DFT results

With one-shot HSE06 on r²SCAN+rVV10 orbitals and geometries, we obtain for a free-standing (101) film of 6 cation layers cut from anatase (I41/amd) TiO2 (2×1 cell, bare, doped with 2 N for O and 1 O vacancy per 39 Å² cell, dopants in the outermost cation layer) (remark: the same calculation in r2SCAN+rVV10 missed its lab check) a segregation energy relative to the middle of the film (negative if favorable) of -0.050 eV per N.